DFT results

HSE06@PBE run on WMoTeSe3, 2D sheet (remark: doubtful) finished: electron affinity = 3.13 eV
PBEsol run on Mg2GaVP4 (I-4), v_Ga^{0}, 32-atom cell finished: total magnetization of the cell = 3 Bohr magnetons, maximum local spin moment = 0.819 Bohr magnetons
PBE run on Sc2TaNbO8 (Immm) finished: calculated VBM–CBM gap = 2.23 eV
PET-OMat-S+D3(BJ) (machine-learned potential) run on WS2 (P63/mmc), sheet, 4 layers finished: energy of cleavage = 0.55 J/m^2
PBE run on LaNi2Ge2 (I4/mmm) finished: DOS near E_F (about ±0.2 eV) = 0.778 states/eV per atom
PBE run on L12 LaPd3 (Pm-3m), (111) surface, 9.8 Å film finished: mean nearest-neighbour distance = 2.907 Å, slab thickness between the outermost nuclei = 7.599 Å, shortest interatomic distance = 2.886 Å
LDA run on FeAl (Pm-3m), (110) surface, 10.2 Å film finished: DOS near E_F (about ±0.2 eV) = 1.066 states/eV per atom, near-E_F spin polarization = -56.52 %, maximum local spin moment = 1.763 Bohr magnetons
r2SCAN run on Pt2Pd2GeSi3 (Pm) finished: DOS near E_F (about ±0.4 eV) = 0.256 states/eV per atom
HSE06@PBE run on pyrite-type zinc disulfide finished: calculated smallest direct gap = 2.830 eV
PBEsol run on (110) zincblende Si0.5Ge0.5 surface (F-43m), 9.8 Å film, hydrogen-capped finished: electron affinity = 3.51 eV
WC run on FeIrAl2 (Fm-3m) finished: maximum local spin moment = 0.000 Bohr magnetons
PBEsol run on FeAs2 (Pnnm), (100) surface, 7.9 Å film (remark: doubtful) finished: surface energy = 2.35 J/m^2